{"formula": "Bi12NiO20", "sg": "I23", "xc": "DFT (r2SCAN)", "magnetic moment [μB per atom]": 0.12}
{"formula": "scheelite-type YCrO4", "xc": "r2SCAN+U", "magnetic moment [μB per atom]": 0.00}